First-principles data

With PBEsol, we obtain for InGaBAlP4 (Pm, No. 6) an E_form of -0.22 eV/atom.
Calculations on a neutral W vacancy in WB (C2/c) (32-atom cell) with r²SCAN yield an electronic density of states near the Fermi level (within about 0.4 eV) of 0.293 states/eV per atom.
Calculations on a freestanding sheet of MoSn2S6 (C2/m, No. 12) (number of layers: 2) with HSE03 yield a total magnetic moment per atom of 0.00 μB/atom.
Calculations on the (010) surface plane of MgCdZn2Te4 (Cm, No. 8) (film 6.6 angstroms in thickness) with PBE0@PBE yield an electron affinity of 3.05 eV.